Calculated properties

## thermal (non-plasma) ALD of Ni onto Ni(111) with sequential Ni(tmeda)Cl2 and SiH4 exposures, Ni(tmeda)Cl2 first, doses: 10 Pa for 2 s then 100 Pa for 10 s, with 5 s purges, tmeda: tetramethylethylenediamine
a mean-field microkinetic model on r2SCAN+rVV10//rev-vdW-DF2 (worse than guessing on published processes) results
remark: this model missed its lab check; the model has no sink for the precursor's carbon, so any that stays limits growth; some by-products' volatility is assumed; the precursor may be bound too weakly, as this method favours another spin; self-limited growth, with solid NiSi favoured
net Ni growth per cycle (300 °C): 1.6 atoms/nm²